Calculated properties

At the PET-OMat-S (machine-learned potential) level, Zr3ScPt4Pd8 (I4/mmm, No. 139) shows an elastic constant C44 of 101.6 GPa, a Poisson's ratio (Hill average) of 0.296, a longitudinal speed of sound in a polycrystal of 4.821 km/s, a transverse speed of sound in a polycrystal of 2.594 km/s and an elastic Debye temperature of 340.1 K.